First-principles data

DFT-PBEsol predicts that As2EuMn2 (P-3m1, #164) (remark: not the ground state) has an enthalpy of formation of -0.53 eV/atom.
DFT-PBEsol predicts that KNa2TlBrCl3 (Pm) has an enthalpy of formation of -1.62 eV/atom.
MACE-MPA-0 (machine-learned potential) gives Cu3O6Sc2Y (C2/m, #12) an enthalpy of formation of -2.49 eV/atom.
DFT-r2SCAN predicts that AlMgZr2 (P4/mmm, #123) has an enthalpy of formation of -0.22 eV/atom.
DFT-PBEsol gives BiCl6Li2Rb (R-3, #148) an enthalpy of formation of -1.60 eV/atom.
MS2 predicts that S4VY (I41/amd, #141) (remark: doubtful: it includes the strain energy of another functional's geometry) has an enthalpy of formation of -1.28 eV/atom.
DFT-r2SCAN gives Ba2ZrNbO6 (Fm-3m) an enthalpy of formation of -3.34 eV/atom.
DFT-PBEsol predicts that W2Ge (P-3m1) has an enthalpy of formation of 0.27 eV/atom.
DFT (LDA) gives ordered Sr0.5Ca0.5AuP (Imm2, #44) an enthalpy of formation of -0.98 eV/atom.
MACE-MPA-0 (machine-learned potential) predicts that CuIrNbPt (Pmmm, #47) has an enthalpy of formation of -0.36 eV/atom.
rev-vdW-DF2 predicts that AsMnS4 (C2/m, #12) (remark: doubtful: it includes the strain energy of another functional's geometry) has an enthalpy of formation of -0.43 eV/atom.
DFT-PBEsol predicts that Bi2O6SrZr (R-3, #148) has an enthalpy of formation of -2.22 eV/atom.
MACE-MPA-0 (machine-learned potential) gives CaMg5Se6 (Cm) an enthalpy of formation of -1.34 eV/atom.
DFT (LDA) predicts that Mn5Al3 (Im-3m) (remark: doubtful: it includes the strain energy of another functional's geometry) has an enthalpy of formation of 0.07 eV/atom.
PET-OMAD-S (machine-learned potential) predicts that C4NbV4 (I4/m, #87) has an enthalpy of formation of -0.61 eV/atom.
WC predicts that BiCu2Hg (Pmmn, #59) has an enthalpy of formation of 0.19 eV/atom.